First-principles data

When an N atom (in C6H18HfN3; bonded to 2 C and Hf; accepting an H bond from N; one of 3 alike) of the adsorbed product of the step N-H* + Hf(NMe2)4 → N-Hf(NMe2)3* + HNMe2 on NH-terminated TiN(111) (1 ML of NH on the sites of the next N layer) (coverage 1.08 per nm²) is calculated with r2SCAN ΔSCF on r2SCAN+rVV10 geometries (remark: not checked against measurements; an idealized termination; the product may have lower forms), the ΔBE_initial(N 1s) vs. N bonded to 2 C and Hf in Hf(NMe2)4(g), with Φ of the adsorbate-free surface added is -1.10 eV.